B2GP-PLYP-D3(BJ)//ωB97X-D3(BJ) gives the gas-phase dissociative ionization e⁻ + Rh(acac)(C2H4)2 → Rh(C2H4)2⁺ + acac + 2 e⁻ (acac: acetylacetonato) (remark: not checked against measurements; a ground state's spin is unsure) a thermodynamic threshold energy at 0 K of 10.81 eV.